Computed values

Compound; Case; Functional; Remark; Energy change on going from the flat-lying to the heaped or upright form [eV]
Nb cluster of 5 atoms on β-Si3N4(10-10) carrying 4.5 NH2/nm² and 4.5 NH/nm²; unreacted with the surface; r2SCAN+rVV10; "this method missed its lab check; rests on an intact structure that is metastable against reacting with the surface; the flat form isn't level"; -1.49